Calculated properties

| compound | space group | case | method | remark | result |
|---|---|---|---|---|---|
| ZrTi4Te10 | P-3m1 | - | r2SCAN-L | - | electronic density of states near the Fermi level (within about 0.4 eV) 0.495 states/eV per atom |
| hexagonal sodium telluride (NaTe) | P6$_{3}$/mmc | at 0.5 GPa | AM05 | doubtful: the cell's symmetry or starting geometry may have kept it from a lower structure | electronic density of states near the Fermi level (within about 0.4 eV) 0.427 states/eV per atom |
| rhombohedral Ru-Ag-Co compound Ru$_{2}$Ag$_{2}$Co | R3m | spins up-up-down | PBEsol | - | electronic density of states near the Fermi level (within about 0.4 eV) 0.954 states/eV per atom; DOS spin polarization near E$_{F}$ -6.24 %; largest local magnetic moment (spin contribution) 1.514 μ_B; ΔE with respect to the parallel-spin start -1.481 meV per Co atom |
| TaMnSe5 | P21/m | spins ferromagnetic | rVV10 | - | electronic density of states near the Fermi level (within about 0.4 eV) 0.406 states/eV per atom; DOS spin polarization near E$_{F}$ 21.82 %; largest local magnetic moment (spin contribution) 3.428 μ_B |
| orthorhombic Ru-Pt-Cu-Ni compound Ru$_{6}$Pt$_{6}$CuNi$_{3}$ | Fmm2 | on the lattice of Ru6Co6CuNi3 | PBEsol | - | electronic density of states near the Fermi level (within about 0.4 eV) 1.075 states/eV per atom |
| Fe2Pt2Pd5 | C2/m | spins alternating (110) planes | OFR2 | - | electronic density of states near the Fermi level (within about 0.4 eV) 1.022 states/eV per atom; largest local magnetic moment (spin contribution) 3.206 μ_B |
| monoclinic platinum nickel silicide (PtNiSi$_{2}$) | Pm | -1.6% biaxial strain in the (001) plane | PBEsol | - | electronic density of states near the Fermi level (within about 0.4 eV) 0.298 states/eV per atom; energy relative to the unstrained structure 6.427 meV per atom; average in-plane normal stress (+ tensile, − compressive) -4.827 GPa |
| Al2SbAs | P-6m2 | - | LDA | - | electronic density of states near the Fermi level (within about 0.4 eV) 0.343 states/eV per atom |
| orthorhombic niobium tantalum titanium oxide (NbTaTi$_{2}$O$_{8}$) | C222 | - | LAK | - | electronic density of states near the Fermi level (within about 0.4 eV) 0.379 states/eV per atom; DOS spin polarization near E$_{F}$ 84.71 %; largest local magnetic moment (spin contribution) 0.590 μ_B |
| rhombohedral tantalum cobalt nickel silicide (Ta$_{2}$Co$_{3}$NiSi$_{6}$) | R3m | at 12 GPa | PBEsol | - | electronic density of states near the Fermi level (within about 0.4 eV) 0.351 states/eV per atom |
| rhombohedral OsAs$_{6}$O$_{12}$ | R$\bar{3}$ | - | optPBE-vdW | - | electronic density of states near the Fermi level (within about 0.4 eV) 0.217 states/eV per atom; DOS spin polarization near E$_{F}$ 52.89 %; largest local magnetic moment (spin contribution) 1.273 μ_B |
| Nb2SSeTe2 | P3m1 | -0.5% biaxial strain in the (0001) plane | LDA | - | electronic density of states near the Fermi level (within about 0.4 eV) 0.782 states/eV per atom |